## monoclinic ordered Hf0.5Zr0.5Se0.5S2.5 (space group Pm, no. 6), CB electrons
HSE06 with spin–orbit coupling results
thermoelectric power at 900 K and a carrier density of 1e+18 cm⁻³: -689 μV K⁻¹
thermoelectric power at 900 K and a carrier density of 1e+19 cm⁻³: -491 μV K⁻¹
thermoelectric power at 900 K and a carrier density of 1e+20 cm⁻³: -296 μV K⁻¹
thermoelectric power at 900 K and a carrier density of 1e+21 cm⁻³: -120 μV K⁻¹